DFT results

Q: What does DFT-r2SCAN give for RuHfSr2O6 (space group C2/m)?
A: The distance from strontium to the closest atom in its first coordination shell is 2.573 Å and the largest Sr–ligand distance in the first coordination shell is 3.130 Å.